stishovite (silica), (001) face, thickness t = 6.7 Å by GGA-PBEsol (remark: doubtful: it includes the strain energy of another functional's geometry) -> surface energy σ 3.28 J m-2 [measured: SiO2 (amorphous): mean surface energy = 0.26 J/m² (296 K, total surface energy (enthalpy), heat of solution)]
CdIn2Se4 (cadmium indium selenide) [I-42m, #121], (101) face, thickness t = 10.6 Å by GGA-PBE -> surface energy σ 0.39 J m-2